DFT results

r2SCAN+rVV10//rev-vdW-DF2 predicts that the elementary step Al(CH₃)₂BrCl* → Al(CH₃)₂Br* + Cl* at the Al/Sc-terminated (111) surface of Al₃Sc (remark: this method puts whole depositions too far uphill) has a reaction energy with each species adsorbed separately of -0.36 eV.
r2SCAN on r2SCAN+rVV10 geometries gives a Si atom (in C5H13O2Si; bonded to 2 O and C, and to Si of the surface) of the adsorbed product of the step Si-H* + Si(nPr)(OMe)3 → Si-Si(nPr)(OMe)2* + MeOH on Si(100)-(2×1), with one H on each dimer atom (coverage 0.85 per nm²) (remark: the product may have lower forms) a Si Bader charge (ground state) of 2.40 e, a Si Bader charge (core-hole state, incl. hole charge) of 1.68 e and an increase in the adsorbate's Bader electron population with the core hole (an overestimate of the charge transfer) of 0.88.
r2SCAN ΔSCF predicts that the vacancy-N pair (VO–NO) in monoclinic HfO₂ (P2₁/c) (charge -1, on the O site with 4 Hf at 2.14 to 2.25 Å, atom: Hf with 5 O at 2.06 to 2.23 Å and 1 N at 2.14 Å, 2.1 Å from the defect) (remark: such values missed their lab check, which had only other elements; the frozen core may make Hf's shifts 10 to 20% too large) has a Hf 4f binding energy shift with respect to the pristine bulk of -1.15 eV, a Hf 4f BE shift due to initial-state effects, relative to the perfect lattice of -0.69 eV and a core-hole screening component of the hafnium 4f XPS chemical shift vs. the defect-free crystal of -0.46 eV.
r2SCAN-D4//ωB97X-D3(BJ) gives the gas-phase dissociative electron attachment e⁻ + ZnEt(tBu) → ZnEt⁻ + tBu (remark: not checked against measurements) a thermodynamic energy threshold E_thr at 0 K of 1.53 eV.